First-principles data

| Crystal | Case | Theory | Remark | Result |
|---|---|---|---|---|
| ZnTe (F-43m) at 6.25% Cu occupancy of the Zn site (1.1×10²¹ Cu atoms per cm³) | periodic array of neutral dopants, at the undoped r2SCAN+rVV10 lattice, no spin-orbit coupling | LAK on r²SCAN geometries | the same calculation in HSE06 missed its lab check | Burstein–Moss shift of the undoped host at the same hole concentration in the rigid-band approximation 0.454 eV; optical effective mass m*_opt (undoped host, rigid bands, same hole concentration) 0.548 m0; unscreened plasma energy Ep for an equal density of holes in the frozen band structure of the undoped crystal 1.67 eV |
| F-43m GaSb containing 2.7×10²⁰ cm⁻³ of Ge_Ga defects (1.56% of Ga sites) | periodic array of neutral dopants, at the undoped r2SCAN+rVV10 lattice, no spin-orbit coupling | LAK on r²SCAN geometries | the same calculation in HSE06 missed its lab check | shift of the absorption onset to higher energy on filling the rigid bands of the undoped host with as many electrons 0.387 eV; rigid-band conductivity effective mass of the pure host at the same free-electron density 0.162 m0; unscreened intraband plasma energy ħω_p of the dopant-free host with the Fermi level rigidly shifted to the same electron density 1.53 eV |
| GaAlAs2 (P-4m2) containing 1.4×10²¹ Te atoms/cm³ in place of 6.25% of the As atoms | ordered alloy, periodic array of neutral dopants, at the undoped r2SCAN lattice, no spin-orbit coupling | r2SCAN | the same calculation in HSE06 missed its lab check | shift of the absorption onset to higher energy on filling the rigid bands of the undoped host with as many electrons 0.504 eV; rigid-band conductivity effective mass of the pure host at the same free-electron density 0.366 m0; unscreened intraband plasma energy ħω_p of the dopant-free host with the Fermi level rigidly shifted to the same electron density 2.27 eV |
| niobium-doped β-Ga2O3 (C2/m) at a doping level of 6.3×10²⁰ cm⁻³ (1.67% of the gallium sites) | periodic array of neutral dopants, site beside 6 O, at the undoped r2SCAN lattice, site symmetry m, no spin-orbit coupling | LAK on r²SCAN geometries | the same calculation in HSE06 missed its lab check; dopant states pin the Fermi level, so the carrier count is an estimate | shift of the absorption onset to higher energy on filling the rigid bands of the undoped host with as many electrons 0.695 eV; rigid-band conductivity effective mass of the pure host at the same free-electron density 0.372 m0; unscreened intraband plasma energy ħω_p of the dopant-free host with the Fermi level rigidly shifted to the same electron density 1.32 eV |
| InN (space group P63mc) with 2.78% Sn occupancy of the In sites (8.9×10²⁰ Sn atoms per cm³) | periodic array of neutral dopants, at the undoped r2SCAN lattice, no spin-orbit coupling | r2SCAN | the same calculation in HSE06 missed its lab check | upward shift of the absorption onset energy (pristine host, same electron density, uniform neutralising background) 1.728 eV; optical mass of the pristine host at the same free-electron density with compensating jellium 0.427 m0; unscreened plasma energy Ep of the undoped host with an equal conduction-electron density on a uniform positive background 1.70 eV |
| CdTe (F-43m) with P on 1.56% of the Te sites (2.3×10²⁰ cm⁻³) | periodic array of neutral dopants, at the undoped r2SCAN+rVV10 lattice, no spin-orbit coupling | LAK on r²SCAN geometries | the same calculation in HSE06 missed its lab check | Burstein–Moss shift of the undoped host at the same hole concentration in the rigid-band approximation 0.164 eV; optical effective mass m*_opt (undoped host, rigid bands, same hole concentration) 0.604 m0; unscreened plasma energy Ep for an equal density of holes in the frozen band structure of the undoped crystal 0.718 eV |
| F-43m InSb containing 9.0×10²⁰ cm⁻³ of Se_Sb defects (6.25% of Sb sites) | periodic array of neutral dopants, at the undoped r2SCAN+rVV10 lattice, no spin-orbit coupling | TASK on r²SCAN geometries | the same calculation in HSE06 missed its lab check | shift of the absorption onset to higher energy on filling the rigid bands of the undoped host with as many electrons 1.219 eV; rigid-band conductivity effective mass of the pure host at the same free-electron density 0.215 m0; unscreened intraband plasma energy ħω_p of the dopant-free host with the Fermi level rigidly shifted to the same electron density 2.40 eV |
| R3m InGaZnO4 with Si substituted for 4% of the Ga atoms (4.9×10²⁰ cm⁻³) | crystal with Ga and Zn in separate layers, periodic array of neutral dopants, at the undoped r2SCAN lattice, no spin-orbit coupling | TASK on r²SCAN geometries | the same calculation in HSE06 missed its lab check | shift of the absorption onset to higher energy on filling the rigid bands of the undoped host with as many electrons 0.721 eV; rigid-band conductivity effective mass of the pure host at the same free-electron density 0.369 m0; unscreened intraband plasma energy ħω_p of the dopant-free host with the Fermi level rigidly shifted to the same electron density 1.35 eV |
| F-43m GaSb containing 2.7×10²⁰ cm⁻³ of S_Sb defects (1.56% of Sb sites) | periodic array of neutral dopants, at the undoped r2SCAN+rVV10 lattice, no spin-orbit coupling | TASK on r²SCAN geometries | the same calculation in HSE06 missed its lab check; the sampled k-points may miss some valleys | upward shift of the absorption onset energy (pristine host, same electron density, uniform neutralising background) 0.459 eV; optical mass of the pristine host at the same free-electron density with compensating jellium 0.159 m0; unscreened plasma energy Ep of the undoped host with an equal conduction-electron density on a uniform positive background 1.54 eV |
| R3m InGaZnO4 with 11.1% of the In atoms replaced by Re (1.4×10²¹ cm⁻³) | crystal with Ga and Zn in separate layers, periodic array of neutral dopants, at the undoped r2SCAN lattice, no spin-orbit coupling | r2SCAN | the same calculation in HSE06 missed its lab check | shift of the absorption onset to higher energy on filling the rigid bands of the undoped host with as many electrons 1.350 eV; rigid-band conductivity effective mass of the pure host at the same free-electron density 0.467 m0; unscreened intraband plasma energy ħω_p of the dopant-free host with the Fermi level rigidly shifted to the same electron density 2.01 eV |
| Cl-doped wurtzite CdSe (P6₃mc) with 6.25% of the Se sites replaced by Cl (1.1×10²¹ cm⁻³) | periodic array of neutral dopants, at the undoped r2SCAN+rVV10 lattice, no spin-orbit coupling | r2SCAN | the same calculation in HSE06 missed its lab check | shift of the absorption onset to higher energy on filling the rigid bands of the undoped host with as many electrons 1.556 eV; rigid-band conductivity effective mass of the pure host at the same free-electron density 0.470 m0; unscreened intraband plasma energy ħω_p of the dopant-free host with the Fermi level rigidly shifted to the same electron density 1.80 eV |
| GaN (P63mc) with Zr on 6.25% of the Ga sites (2.7×10²¹ cm⁻³) | periodic array of neutral dopants, at the undoped r2SCAN lattice, no spin-orbit coupling | LAK on r²SCAN geometries | the same calculation in HSE06 missed its lab check; dopant states pin the Fermi level, so the carrier count is an estimate | shift of the absorption onset to higher energy on filling the rigid bands of the undoped host with as many electrons 1.744 eV; rigid-band conductivity effective mass of the pure host at the same free-electron density 0.517 m0; unscreened intraband plasma energy ħω_p of the dopant-free host with the Fermi level rigidly shifted to the same electron density 2.13 eV |
| GaAlAs2 in the P-4m2 structure with 6.25% substitution of Ga by Cd (6.8×10²⁰ cm⁻³) | ordered alloy, periodic array of neutral dopants, at the undoped r2SCAN lattice, no spin-orbit coupling | r2SCAN | the same calculation in HSE06 missed its lab check | absorption-edge blueshift 0.256 eV; optical effective mass of the valence-band holes 0.515 m0; Drude plasma frequency 1.35 eV |
| F-43m CdTe containing 9.0×10²⁰ cm⁻³ of Li_Cd defects (6.25% of Cd sites) | periodic array of neutral dopants, at the undoped r2SCAN+rVV10 lattice, no spin-orbit coupling | r2SCAN | the same calculation in HSE06 missed its lab check | Burstein–Moss shift of the undoped host at the same hole concentration in the rigid-band approximation 0.386 eV; optical effective mass m*_opt (undoped host, rigid bands, same hole concentration) 0.637 m0; unscreened plasma energy Ep for an equal density of holes in the frozen band structure of the undoped crystal 1.40 eV |